Computed values

tetragonal Hf<sub>4</sub>Al (space group No. 87) by SevenNet-0 (machine-learned potential) (remark: without LO-TO splitting) => highest phonon wavenumber at q = 0 (without LO–TO splitting) 223 cm^-1
tetragonal SrMn<sub>2</sub>Sn<sub>2</sub> (space group No. 139) by hybrid DFT (HSE06) => V/N 26.0 Å³ per atom
Gd3ZrO (space group P-4m2), -3% uniaxial strain along [001] by MACE-MPA-0 (machine-learned potential) => V/N 23.1 Å³ per atom
rhombohedral SbScF<sub>6</sub> (space group No. 148) by PET-MAD-S 1.6+D3(BJ) (machine-learned potential) (remark: doubtful: it relaxed to a cell whose proportions differ from the given one's by over 8%) => V/N 15.2 Å³ per atom